r²SCAN run on MgZnHfTiN4 (P2/m), -1.2% biaxial strain in the (001) plane finished: distance from hafnium to the furthest atom in its first coordination sphere = 2.167 angstrom, lattice strain Δd/d_0 of the (001) planes = 0.545 %
r²SCAN run on Nb2Pt (I4/mcm), at 3 GPa (remark: without LO-TO splitting) finished: highest-frequency Γ mode without LO–TO splitting = 271 cm-1
LDA run on Ca4YScS6 (C2/m), on the lattice of Ca4YScSe6 finished: calculated E_gap = 0.00 eV
AM05 run on TaVCo6 (Cmmm) (remark: doubtful) finished: calculated E_gap = 0.00 eV
PET-OMat-S (machine-learned potential) run on YCdSi (P-62m) finished: ΔE_f = -0.47 eV/atom
PET-OMAD-S (machine-learned potential) run on MoGe (P213) finished: ΔE_f = -0.21 eV/atom
LDA run on K3Na3Sb2AsH3 (R3) finished: reciprocal of the direction-averaged inverse hole effective mass = 0.707 m_e
r²SCAN+D3(BJ) run on Sb2Se2Te (R-3m), -2% uniaxial strain along [0001] finished: calculated direct gap E_g,dir = 0.460 eV
r²SCAN run on Cd2SnSiAsSb3 (P1) finished: calculated E_gap = 0.24 eV
r²SCAN run on In4SiGe3O14 (R-3m) finished: lowest optical phonon frequency at Γ (imaginary shown as negative) = -43.53 cm-1, one-third of the trace of the high-frequency dielectric tensor = 4.191, n_∞ (orientational average) = 2.047, extraordinary minus ordinary refractive index = 0.021
HSE06 run on TiVMoRu (F-43m) finished: electronic density of states near the Fermi level (within about 0.2 eV) = 0.671 states/eV per atom, avg. Fermi velocity v_F = 4.806 10⁵ m/s
r²SCAN run on GaB2N3 (P3m1) finished: ρ = 4.831 g cm⁻³, average nearest-neighbor distance = 1.593 angstrom, cell parameter a = 2.774 angstrom, cell parameter along the c axis = 6.880 angstrom, mean radius of the first coordination shell around the nitrogen site = 1.643 angstrom
r²SCAN run on PbBiO2Cl (Cmcm) (remark: doubtful: two programs disagree under PBEsol) finished: average κ_L at 300 K (isotopically pure) = 2.619 W/(m·K)
r²SCAN run on Zr4RhGe (I422) finished: room-temperature resistivity = 101.4 μΩ cm
MN12-SX run on VIrPb (F-43m) finished: calculated direct gap E_g,dir = 1.523 eV
r²SCAN+D3(BJ)+SOC run on AlBrI2 (P-1) finished: cell volume per atom = 39.5 Å³ per atom
r²SCAN+D3(BJ) run on HfTeSe (C2/m), -0.75% biaxial strain in the (100) plane finished: cell volume per atom = 28.0 Å³ per atom
r²SCAN run on CSi4 (C2/m) (remark: without LO-TO splitting) finished: highest-frequency Γ mode without LO–TO splitting = 726 cm-1
bond-order (force field) run on hexagonal cadmium selenide, -0.75% uniaxial strain along [11-20] finished: strain energy E_s = 0.295 meV per atom, σ (uniaxial, tension positive) = -0.476 GPa
PBEsol run on MgBeZn2Se4 (P3m1) finished: cell volume per atom = 21.9 Å³ per atom
PBEsol run on SrMgO4 (C2) finished: average electron effective mass = 1.32 m_e
PET-OMAD-S (machine-learned potential) run on La2Pd2SiAs (P-6m2) finished: C44 = 27.77 GPa, Poisson's ratio (Voigt–Reuss–Hill average) = 0.368, longitudinal sound velocity v_l (polycrystalline) = 4.093 km s⁻¹, speed of sound (shear waves, polycrystal) = 1.871 km s⁻¹, Debye temperature from elastic constants = 225.2 K
rSCAN run on Ba2CuZnGe2 (P-6m2) (remark: doubtful: it includes the strain energy of another functional's geometry) finished: ΔE_f = -0.48 eV/atom
PBEsol run on Au4O3 (I41/amd) finished: lowest optical phonon frequency at Γ (imaginary shown as negative) = -174.0 cm-1